Simulation summary

Calculations on an isolated 1.76 nm thick (111) slab of rhodium metal [Fm3̄m] (8 atomic layers, with 8 N atoms/nm² adsorbed in an ordered layer on the top face, 300 K, current along [10-1]) with RPBE on rescaled r2SCAN geometries (remark: not checked against measurements; functionals differ widely on its moments) yield a ballistic conductance per width of 34.7 G₀/nm, a ballistic conductance per cross-sectional area of 1.51 ×10¹⁵ S/m², a ratio to the bulk's ballistic conductance per area of 0.669 and a ratio to the bulk's conductivity (at the same constant relaxation time) of 0.439.